When a (21-31) slab of rhombohedral Cs4MgF6 (R-3c) is calculated with r2SCAN+rVV10, the γ_surf is 0.42 J/m2.